Mn5Co6Ge [Immm] / DFT-r2SCAN / density of states within about 0.4 eV of the Fermi energy: 0.638 states/eV per atom / spin polarization near E$_{F}$: 61.25 % / largest local magnetic moment (spin contribution): 3.143 μ_B
Rb2NiCl5 [I4mm] / DFT-r2SCAN / a-axis length: 7.099 angstrom / c: 9.377 angstrom
Cr$_{3}$Cu$_{2}$SbSe$_{8}$ [R$\bar{3}$m, rhombohedral], neutral oxygen interstitial, simulation box of 28 atoms / MS1 / density of states within about 0.4 eV of the Fermi energy: 0.246 states/eV per atom / spin polarization near E$_{F}$: 17.18 % / total spin moment per cell: 16.98 μ_B / largest local magnetic moment (spin contribution): 2.924 μ_B
wolframite-type FeMoO4 / DFT-PBEsol / a-axis length: 4.604 angstrom / lattice parameter b: 5.615 angstrom / c: 4.891 angstrom / calculated density: 5.669 g/cc / mean nearest-neighbor separation: 1.876 angstrom / β (conventional cell): 90.47 ° [expt.: FeMoO4 (β (MnMoO4 type, monoclinic), C2/m): density 4.368 g/cm³ (X-ray density)]